Computed values

Calculations on V_O point defect at the 180° DW on (010) in o-Hf0.5Zr0.5O2 (Pca2_1) (X2^- mode keeps its sign across the DW, polar layers unshifted, [001] layered cation ordering, q = +1, O_3c site at (0.25, 0.75, 0.25) in the nonpolar reference cell, 1 defect/53 Å² of DW, DW motion by O shifts inside the cation tetrahedra) with r2SCAN on r2SCAN+rVV10 geometries (remark: not checked against measurements; the wall slides freely from some places; uncorrected for its images' field, which can attract the wall) yield an overall barrier to wall passage through the defect, lower-barrier direction of 0.277 eV and an Ea for domain-wall motion past the defect (overall, hard direction) of 0.315 eV.